Calculated properties

PET-OMAD-S (machine-learned potential) gives a neutral sulfur monovacancy in Sn$_{3}$SSe$_{5}$ (P3m1) (36 atoms per supercell, pure elements as reference) (remark: doubtful: it includes the strain energy of another functional's geometry) an E$_{f}$ of 1.34 eV.
r2SCAN meta-GGA predicts that a neutral copper antisite on the gallium site in Cu$_{3}$Ga (P6$_{3}$/mmc) (24-atom host supercell, Ga-rich regime) (remark: doubtful: it includes the strain energy of another functional's geometry) has an E$_{f}$ of 0.80 eV.